Calculated properties

## RhW4V5 in P4/mmm, #123
r²SCAN results
remark: metallic, and in good metals electrons carry most of the heat
bulk-to-shear modulus ratio: 3.52
longitudinal elastic wave velocity (vl): 5.28 km s⁻¹
transverse elastic wave velocity vt: 2.40 km s⁻¹
mean sound speed: 2.70 km s⁻¹
characteristic Debye temperature Θ: 332 K
glass limit of κ_lat: 0.95 W/mK

## Na4Cu(P3O9)2·4H2O in P-1
r²SCAN results
bulk-to-shear modulus ratio: 1.89
longitudinal elastic wave velocity (vl): 4.87 km s⁻¹
transverse elastic wave velocity vt: 2.71 km s⁻¹
mean sound speed: 3.02 km s⁻¹
characteristic Debye temperature Θ: 406 K
glass limit of κ_lat: 1.2 W/mK